DFT results

Q: What does r²SCAN give for Er5Pt3 [P63/mcm]?
A: The absorption cross section per particle volume (C_abs/V) for a small sphere immersed in water, 400 to 700 nm is 21 μm²/μm³ and the absorption cross section per particle volume (C_abs/V) for a small sphere immersed in water, 700 to 1350 nm is 4.8 μm²/μm³.